Crystal & Symmetry & Theory & Bulk modulus [GPa] \\
\hline
tetragonal Pt$_4$Co$_4$Al & No. 139 & PBEsol & 223 \\
rhombohedral PtCu$_6$ & No. 148 & r2SCAN & 177 \\
AgCu2Al & P4/mmm & PBEsol & 138 \\
tetragonal Mn$_2$Fe$_3$Pt$_2$Ni$_3$ & No. 123 & PET-OMat-S (machine-learned potential) & 172 \\